Computed values

[DD-PBE0 on HSE06 geometries] monoclinic HfO2, Hf-site Ru, charge -1, spin 1/2, about C1 symmetry, nucleus: O with 3 Hf at 2.08 to 2.13 Å, 2.66 Å from the atom with the most spin: ¹⁷O isotropic hyperfine coupling constant = -25.5 MHz, anisotropic ¹⁷O hyperfine coupling constant b (A∥ = a + 2b) = -6.89 MHz, CQ(¹⁷O) = 1.44 MHz, Voronoi atomic spin population ρ = 0.045 electrons
[r2SCAN on HSE06 geometries] low quartz (SiO2), Si-site Be, charge -1, spin 1/2, about C1 symmetry, nucleus: O with 2 Si at 1.61 to 1.63 Å, 4.8 Å from the atom with the most spin (remark: in a test radical the isotropic part was over 25% off the all-electron value): ¹⁷O isotropic hyperfine coupling constant = -9.99 MHz, anisotropic ¹⁷O hyperfine coupling constant b (A∥ = a + 2b) = -5.00 MHz